Computed values

ωB97M-V//ωB97X-D3(BJ) run on the gas-phase ion-pair formation e⁻ + SiMe3(NiPr2) → SiMe2(NiPr2)⁺ + CH3⁻ + e⁻ (remark: not checked against measurements) finished: reaction threshold energy from thermochemistry at 0 K = 8.98 eV
ωB97M-V//ωB97X-D3(BJ) run on the gas-phase dissociative ionization e⁻ + SnMe2F → SnMeF⁺ + CH3 + 2 e⁻ (remark: not checked against measurements) finished: reaction threshold energy from thermochemistry at 0 K = 9.99 eV
PBE0-D3(BJ)//ωB97X-D3(BJ) run on gas-phase electron–WHF4 collision process yielding the WHF3⁺ fragment ion, a neutral F atom and 2 free electrons (remark: not checked against measurements) finished: reaction threshold energy from thermochemistry at 0 K = 13.43 eV
ωB97M-V//ωB97X-D3(BJ) run on electron-induced loss of a singly charged fluorine cation from gas-phase FeF2 leaving neutral FeF and 2 free electrons (remark: not checked against measurements; a ground state's spin is unsure) finished: reaction threshold energy from thermochemistry at 0 K = 23.24 eV
PBE0-D3(BJ)//ωB97X-D3(BJ) run on GeI⁻ formation by electron attachment to gas-phase GeFI with loss of a neutral fluorine atom (remark: not checked against measurements) finished: reaction threshold energy from thermochemistry at 0 K = 3.61 eV
r2SCAN-D4//ωB97X-D3(BJ) run on the gas-phase dissociative electron attachment e⁻ + Co(MeCp)H → CoH⁻ + MeCp (remark: not checked against measurements; a ground state's spin is unsure) finished: reaction threshold energy from thermochemistry at 0 K = 2.43 eV
B2GP-PLYP-D3(BJ)//ωB97X-D3(BJ) run on gas-phase ion-pair formation e⁻ + Ta(NEt)Cl3 → TaCl3⁻ + NEt⁺ (rearranged) + e⁻ (remark: not checked against measurements; a ground state's spin is unsure) finished: reaction threshold energy from thermochemistry at 0 K = 12.15 eV
PBE0-D3(BJ)//ωB97X-D3(BJ) run on gas-phase ion-pair formation e⁻ + SiH2(OtBu) → SiH(OtBu)⁺ + H⁻ + e⁻ (remark: not checked against measurements) finished: reaction threshold energy from thermochemistry at 0 K = 9.71 eV
ωB97M-V//ωB97X-D3(BJ) run on gas-phase dissociative ionization e⁻ + AlHMeCl → AlMeCl⁺ + H + 2 e⁻ (remark: not checked against measurements) finished: reaction threshold energy from thermochemistry at 0 K = 10.45 eV
B2GP-PLYP-D3(BJ)//ωB97X-D3(BJ) run on loss of O⁻ from ZrOF2 on gas-phase electron attachment to leave neutral ZrF2 (remark: not checked against measurements; a ground state's spin is unsure) finished: reaction threshold energy from thermochemistry at 0 K = 6.22 eV
ωB97M-V//ωB97X-D3(BJ) run on the gas-phase dissociative electron attachment e⁻ + Ru(allyl)2(cod) → Ru(allyl)2⁻ + cod, cod: 1,5-cyclooctadiene (remark: not checked against measurements) finished: reaction threshold energy from thermochemistry at 0 K = 1.21 eV
PBE0-D3(BJ)//ωB97X-D3(BJ) run on gas-phase ion-pair formation e⁻ + SiF3(NHMe) → SiF2(NHMe)⁺ + F⁻ + e⁻ (remark: not checked against measurements) finished: reaction threshold energy from thermochemistry at 0 K = 10.90 eV
PBE0-D3(BJ)//ωB97X-D3(BJ) run on gas-phase ion-pair formation e⁻ + SnMeI → SnMe⁺ + I⁻ + e⁻ (remark: not checked against measurements) finished: reaction threshold energy from thermochemistry at 0 K = 6.66 eV
r2SCAN-D4//ωB97X-D3(BJ) run on gas-phase dissociative electron attachment e⁻ + SH(OiPr) → SH⁻ + OiPr (remark: not checked against measurements) finished: reaction threshold energy from thermochemistry at 0 K = 0.18 eV
PBE0-D3(BJ)//ωB97X-D3(BJ) run on gas-phase DEA channel BCl(NH3) + e⁻ → B(NH3)⁻ (as loosely bound fragments) + Cl (remark: not checked against measurements) finished: reaction threshold energy from thermochemistry at 0 K = 1.44 eV
PBE0-D3(BJ)//ωB97X-D3(BJ) run on AlF2⁻ formation by electron attachment to gas-phase AlHF2 with loss of a neutral hydrogen atom (remark: not checked against measurements) finished: reaction threshold energy from thermochemistry at 0 K = 1.54 eV
B2GP-PLYP-D3(BJ)//ωB97X-D3(BJ) run on gas-phase ion-pair formation e⁻ + SiH2MeCl → SiH2Me⁺ + Cl⁻ + e⁻ (remark: not checked against measurements) finished: reaction threshold energy from thermochemistry at 0 K = 8.51 eV
PBE0-D3(BJ)//ωB97X-D3(BJ) run on gas-phase dissociative ionization e⁻ + InMe2(OAc) → InMe(OAc) + CH3⁺ + 2 e⁻ (remark: not checked against measurements) finished: reaction threshold energy from thermochemistry at 0 K = 12.67 eV
PBE0-D3(BJ)//ωB97X-D3(BJ) run on gas-phase dissociative ionization e⁻ + ReO3(OMe) → ReO3⁺ + OCH3 + 2 e⁻ (remark: not checked against measurements) finished: reaction threshold energy from thermochemistry at 0 K = 14.71 eV
r2SCAN-D4//ωB97X-D3(BJ) run on gas-phase DI process e⁻ + W(CO)5(PH3) → 2e⁻ + W(CO)4(PH3)⁺ + CO (remark: not checked against measurements) finished: reaction threshold energy from thermochemistry at 0 K = 9.97 eV
CCSD(T)//ωB97X-D3(BJ) run on gas-phase dissociative ionization e⁻ + SeMe(NCO) → Se(NCO)⁺ + CH3 + 2 e⁻ (remark: not checked against measurements) finished: reaction threshold energy from thermochemistry at 0 K = 11.69 eV
PBE0-D3(BJ)//ωB97X-D3(BJ) run on formation of the Au(PH3)⁺/Cl⁻ ion pair in electron collisions with free AuCl(PH3) molecules (remark: not checked against measurements) finished: reaction threshold energy from thermochemistry at 0 K = 7.47 eV
ωB97M-V//ωB97X-D3(BJ) run on electron-impact fragmentation of MnBr(CO)5 gas into the anion MnBr(CO)4⁻ and the cation CO⁺ (remark: not checked against measurements) finished: reaction threshold energy from thermochemistry at 0 K = 13.17 eV
ωB97M-V//ωB97X-D3(BJ) run on formation of the ZrF⁺/Cl⁻ ion pair in electron collisions with free ZrFCl molecules (remark: not checked against measurements) finished: reaction threshold energy from thermochemistry at 0 K = 8.29 eV